{"formula": "Nd₂NiO₄", "sg": "#139", "xc": "r²SCAN+U shifted to the HSE06 gap", "static index of refraction (electronic only)": 2.15, "ion-clamped dielectric constant": 4.61, "refractive index n (λ = 589 nm)": 2.20, "Δn (long-wavelength limit)": 0.095, "birefringence Δn at 589 nm": 0.098, "energy at which direct absorption first reaches 1 per micrometre [eV]": 4.23}
{"formula": "BrCl₄LiPb₂", "sg": "#12", "xc": "r²SCAN+rVV10 shifted to the HSE06 gap", "static index of refraction (electronic only)": 2.17, "ion-clamped dielectric constant": 4.70, "refractive index n (λ = 589 nm)": 2.26, "Δn (long-wavelength limit)": 0.157, "birefringence Δn at 589 nm": 0.188, "Abbe number": 18}
{"formula": "Br₆Cs₂KNb", "sg": "#12", "xc": "r²SCAN+rVV10 shifted to the HSE06 gap", "static index of refraction (electronic only)": 1.79, "ion-clamped dielectric constant": 3.22, "refractive index n (λ = 589 nm)": 1.72, "Δn (long-wavelength limit)": 0.005, "birefringence Δn at 589 nm": 0.072, "energy at which direct absorption first reaches 1 per micrometre [eV]": 1.75}
{"formula": "C₁₀H₁₃BiI₂O₂", "sg": "#15", "xc": "r²SCAN shifted to the HSE06 gap with spin–orbit coupling", "static index of refraction (electronic only)": 1.97, "ion-clamped dielectric constant": 3.89, "refractive index n (λ = 589 nm)": 2.10, "Δn (long-wavelength limit)": 0.269, "birefringence Δn at 589 nm": 0.422, "Abbe number": 8.2}
{"formula": "B₂CoY", "sg": "#62", "xc": "r²SCAN shifted to the HSE06 gap", "static index of refraction (electronic only)": 4.90, "ion-clamped dielectric constant": 24.0, "refractive index n (λ = 589 nm)": 4.82, "Δn (long-wavelength limit)": 0.285, "birefringence Δn at 589 nm": 0.697, "energy at which direct absorption first reaches 1 per micrometre [eV]": 0.95}
{"formula": "K2Sn(OH)6", "sg": "R-3", "xc": "r²SCAN shifted to the HSE06 gap", "static index of refraction (electronic only)": 1.60, "ion-clamped dielectric constant": 2.55, "refractive index n (λ = 589 nm)": 1.61, "Δn (long-wavelength limit)": 0.005, "birefringence Δn at 589 nm": 0.006, "Abbe number": 61}
{"formula": "Br₆Li₂MnNa", "sg": "#1", "xc": "r²SCAN+U+rVV10 shifted to the HSE06 gap", "static index of refraction (electronic only)": 2.20, "ion-clamped dielectric constant": 4.84, "refractive index n (λ = 589 nm)": 1.91, "Δn (long-wavelength limit)": 0.516, "birefringence Δn at 589 nm": 0.326, "energy at which direct absorption first reaches 1 per micrometre [eV]": 1.21}
{"formula": "AsBrO₄Sr₂", "sg": "#57", "xc": "r²SCAN shifted to the HSE06 gap", "static index of refraction (electronic only)": 1.77, "ion-clamped dielectric constant": 3.13, "refractive index n (λ = 589 nm)": 1.79, "Δn (long-wavelength limit)": 0.028, "birefringence Δn at 589 nm": 0.030, "Abbe number": 46}